## ZnAlAsSe [No. 160]
r2SCAN results
heat of formation: -0.74 eV/atom

## ScP0.25V0.75O4 [No. 141], random substitutional alloy
r2SCAN results
heat of formation: -3.14 eV/atom

## ordered Hg0.4Cd0.4Zn0.2Te [No. 119]
r²SCAN+rVV10 results
heat of formation: -0.37 eV/atom

## Tl2SnIBrCl2 [No. 107]
r²SCAN+rVV10 results
heat of formation: -0.94 eV/atom